DFT results

Compound	Space group	Case	Functional	Remark	Result	experiment
TiMo2NbC4	C2/m	-	PET-OMAD-S (machine-learned potential)	-	volume 10.3 Å^3/atom	-
TiNb2Ge6	C222	-	SG4	-	density of states within about 0.4 eV of the Fermi energy 0.323 states/eV per atom	-
zinc blende indium arsenide	F-43m	-	HSE06	-	calculated widest band gap in the vicinity of the Fermi level 0.505 eV; calculated energy of the lowest unoccupied state relative to the highest occupied state 0.505 eV	band gap = 0.36 eV (zincblende, 300 K, direct)
Zn3HgS3Se	Amm2	-	HSE06	-	cell length a 3.960 Å; b 7.946 Å; c 11.26 Å; D_calc 5.360 g/cc; ⟨d_NN⟩ 2.386 Å; Se–neighbour distance averaged over the 4 closest atoms 2.479 Å	-
Zr2PdNiCu2Ga2	P-4m2	neutral nickel on the gallium site, vs. pure elements, 32 atoms/cell	GAM	doubtful: it includes the strain energy of another functional's geometry	defect formation enthalpy ΔH_f 1.83 eV	-
RuRh2Ga3	P4/mmm	neutral ruthenium on the rhodium site, vs. pure elements, 24 atoms/cell	r2SCAN	-	defect formation enthalpy ΔH_f 0.76 eV	-
ordered ZrSe0.5Te1.5	Pm	two-dimensional crystal, 1-layer slab	r2SCAN+D3(BJ)	-	density of states within about 0.2 eV of the Fermi energy 0.180 states/eV per atom	-
YSc2Al	P4mm	(110) face, 11.7 Å thin film	HSE06	-	workfunction 3.08 eV	-